According to HSE06, hexagonal Ca₅MgSe₆ [P-62m] (remark: doubtful: the cell and its end members may not have kept one structure) has an E_mix (ref. MgSe and CaSe, both P63mc) of 24.69 meV per atom.